Calculated properties

| Compound | System | Functional | Remark | Result |
|---|---|---|---|---|
| Si(100)-(2×1), with one H on each dimer atom | etch step (*Si)2(*SiH)Si(OH) + OH(g) → Si-O-Si, with the radical bridging the two atoms whose bond has parted (OH• breaking the Si-Si back bond), 1.18 nm² cell | r²SCAN+rVV10 | - | Si-O distance of the newly formed bond in the product 1.79 Å |
| amorphous Si2N2O with 1.7 NH2, 3.4 OH and 3.4 NH per nm² | etch step (*NH)2(*O)Si(OH) + H2O(g) + H2O(g) → (*NH)(*O)Si(OH)2 + *NH2 + H2O(g) (H2O breaking the Si-N back bond, with a second H2O as the proton's relay), at the Si that starts bonded to O at 1.62, O at 1.66, N at 1.70 and N at 1.73 Å, whose 1.73 Å bond breaks, 1.18 nm² cell | r²SCAN+rVV10 | its edge-sharing tetrahedra may be unusually reactive; one patch of a glass that a learned potential made; one site of one small amorphous model; the surface is metastable, as it has a lower form | product Si-O bond length (new bond) 1.63 Å; product N-H bond length (new bond) 1.01 Å |